formula; case; method; remark; (+2/+1) defect level above the top of the valence band [eV]; (+2/+1) defect level below the bottom of the conduction band [eV]; (+1/0) defect level above the top of the valence band [eV]; (+1/0) defect level below the bottom of the conduction band [eV]
ilmenite magnesium metastannate; v_O defect; DFT-HSE06; further charges may be stable; 2.54; 1.98; 2.79; 1.72